Compound	Symmetry	Method	Electronic density of states at the Fermi level N(EF) [per eV per atom]
Pt2Sr3Sb3	Cmcm, No. 63	r2SCAN+rVV10	0.28